Task: estimate the ωB97M-V//ωB97X-D3(BJ) result for the gas-phase dissociative electron attachment e⁻ + GeF3(NH2) → GeF2(NH2) + F⁻ (remark: not checked against measurements).
Answer: thermochemical onset at 0 K 1.98 eV

Q: What does PBE0-D3(BJ)//ωB97X-D3(BJ) give for the gas-phase dissociative ionization e⁻ + Sn(O)Me → SnO⁺ + CH3 + 2 e⁻ (remark: not checked against measurements)?
A: The thermochemical onset at 0 K is 10.15 eV.

Q: What does r2SCAN-D4//ωB97X-D3(BJ) give for gaseous MnBr(CO)2 (name: bromodicarbonylmanganese) (remark: not checked against measurements)?
A: The ionization energy without geometry relaxation is 7.78 eV, the adiabatic ionization energy is 7.47 eV and the EA_vert is 1.62 eV.

Task: estimate the LAK on r2SCAN geometries result for an In atom (bonded to 5 O at 2.06 to 2.51 Å) in amorphous InGaZnO4 quenched at 3 K/ps (defect-free, quenched sample 3) (remark: such values missed their lab check, which had only other elements; a learned potential made the glass).
Answer: nuclear quadrupole interaction constant C_Q(¹¹⁵In) 172 MHz